DFT results

At the DFT (PBEsol) level, polar o-Hf0.5Zr0.5O2 with 3.12% of the cations replaced by Zn and 1.56% of the O sites left vacant as compensation ((001) film at 0% biaxial strain, one quasi-random Zr16Hf15ZnO63 cell, uniform polarization reversal with the polar and spacer layers swapping roles) (remark: not checked against measurements) shows an E_reversed − E_initial (dopants fixed in place) of 17.6 meV per formula unit and a switched charge density along c divided by two (Ps) of 50.7 μC/cm².